Computed values

Crystal	Space group	Theory	Compression modulus [GPa]
triclinic TaIrRhCo	#2	PBEsol	305
monoclinic FePt3Au2	#12	SevenNet-l3i5 (machine-learned potential)	198
orthorhombic Sc4PS2	#63	MACE-MPA-0 (machine-learned potential)	102
orthorhombic TiPdP	#62	PBEsol	192
tetragonal Mg2ScZn	#99	MACE-MPA-0 (machine-learned potential)	46
monoclinic Cs3KAg2SbAs	#6	HSE06	16
Hf3ZrPt4Ga2Bi2	C2	PET-OMAD-S (machine-learned potential)	138
tetragonal Sc4CuAuAg6	#107	PBEsol	110
monoclinic IrCo2Cu2Al5	#12	PBEsol	160
orthorhombic Cd4HgSSe4	#44	PBEsol	54
La4Co2PdAuC2	I4/mmm	PBEsol	104
orthorhombic Ba3Sr2Pt	#71	PBEsol	14